Computed values

- A-La2O3, Y replacing La complexed with interstitial O: HSE06 hybrid DFT metastable (2-/-) level relative to the valence band maximum 1.62 eV, metastable (2-/-) level's depth below the conduction band minimum 3.69 eV
- HgGa4P4Se in R3m, no. 160, Mg replacing Ga, Wyckoff site 3a, x = 0, y = 0, z = 0.59: HSE06 hybrid DFT acceptor ionization energy (-/0) 0.05 eV, (-/0) level's depth below the conduction band minimum 1.58 eV
- Ag2MgSnS4 in I-4, N on S's site, in the growth that favours it most: r²SCAN with HSE06 band edges ΔH_f (E_F = E_VBM + E_g/2) 3.53 eV
- TaNb11 in Immm: r2SCAN meta-GGA enthalpy of formation 0.00 eV/atom
- beta-SiC, C-on-Si antisite defect complexed with O replacing C: HSE06 hybrid DFT E_bind (E_F at the VBM, positive if bound) 1.49 eV, E_bind (E_F at midgap, positive if bound) 1.49 eV, E_bind (E_F at the CBM, positive if bound) 2.04 eV, E_bind (neutral defects, positive if bound) 2.05 eV
- ordered SrAu2Ge1.5Si0.5 in P-4m2, no. 115, (001) slab, top layer half a layer of Sr, then Au: r2SCAN meta-GGA vacuum work function 2.03 eV
- cubic BAs in F-43m, Be on B's site: HSE06 hybrid DFT magnetic moment (q = -1) 0 μB
- pyrite-type CdS2, H interstitial defect, in the growth regime where the defect forms most readily: r²SCAN with HSE06 band edges formation energy (charge +1, Fermi level at VBM) 1.02 eV, formation energy (charge -1, Fermi level at VBM) 2.07 eV
- MgHf3N4 in Pm-3m, no. 221, (110) slab, top layer half a layer of Hf2N2, then MgHfN2: r2SCAN meta-GGA average surface stress (f_xx + f_yy)/2 (positive in tension) 1.7 N/m
- chalcopyrite AgGaSe2, Si replacing Ga: HSE06 hybrid DFT (remark: further charges may be stable) (0/+) level relative to the valence band maximum 1.39 eV, donor ionization energy (0/+) 0.01 eV
- Zr8C5N3 in R-3m, no. 166, neutral vacancy on the Zr sublattice, Wyckoff position 6c at (0, 0, 0.25), Zr-rich limit: r2SCAN meta-GGA formation energy 5.80 eV
- alpha-BeO, B replacing Be complexed with B replacing Be: HSE06 hybrid DFT (remark: B_Be–B_Be(-6) has rearranged away from the named sites; some electrons of B_Be–B_Be(-6) may be the host's own; B_Be–B_Be(-6) may not be converged; shallow levels aren't counted) lowest charge at which the defect is stable -6 e
- BaZn(CO3)F2 in P6_3/m, no. 176, vacancy on the Zn sublattice: r²SCAN with HSE06 band edges number of unpaired electrons (q = -1) 1, number of unpaired electrons (q = -2) 0.00
- Ga2Al2As2O9 in Pbam, no. 55, F replacing O, 2c site (0, 0.5, 0), most favorable growth conditions for this defect: r²SCAN with HSE06 band edges ΔH_f (E_F = E_VBM + E_g/2) 0.85 eV
- body-centered cubic V, neutral lattice vacancy, V-rich regime: r2SCAN meta-GGA unrelaxed defect formation energy 2.82 eV
- ordered CdSe0.25S0.75 in R3m, no. 160, (11-20) slab, top layer Cd4SeS3, then Cd4SeS3, from the bulk band edges: r²SCAN+rVV10 IP 6.03 eV